formula, symmetry, system, method, result
ThRh2B2C, "I4/mmm, No. 139", "N(B), 1 in 10", hybrid DFT (HSE06), DOS within ~0.4 eV of EF 0.185 states/eV per atom
Mo3RuC2N2, "P-3m1, No. 164", "Mn(Mo) (next to 3 C and 3 N), 1 in 12", DFT (r2SCAN), DOS within ~0.4 eV of EF 0.533 states/eV per atom
Ta7Mo, "R-3m, No. 166", "neutral V(Ta) (next to 3 Mo and 11 Ta), 32-atom cell", GAM, DOS within ~0.4 eV of EF 1.189 states/eV per atom
TaPd6Cu5, "Cmmm, No. 65", -, DFT-PBEsol, DOS within ~0.4 eV of EF 0.364 states/eV per atom; shear modulus (VRH average) 67.53 GPa; Hill Young's modulus EH 181.5 GPa; Poisson's ratio (Voigt–Reuss–Hill average) 0.344; longitudinal sound velocity vl (polycrystalline) 4.931 km/s; transverse wave speed cT in a polycrystalline solid 2.404 km/s
HfZr2MoC4, "R3m, No. 160", "neutral Hf(Zr) (site 1 of 2), 32-atom cell", r²SCAN-L, DOS within ~0.4 eV of EF 0.250 states/eV per atom
Sr3Pt4Zn4, C2/m, "Cu substituting for Zn (4-fold site), 1 in 12", hybrid DFT (HSE06), DOS within ~0.4 eV of EF 0.276 states/eV per atom
Nb4AlC3, "P63/mmc, No. 194", -, TPSS, DOS within ~0.4 eV of EF 0.313 states/eV per atom
NiAs-type AlP, P63/mmc, "Si substituting for P, 2.78% Si", optB86b-vdW, DOS within ~0.4 eV of EF 0.205 states/eV per atom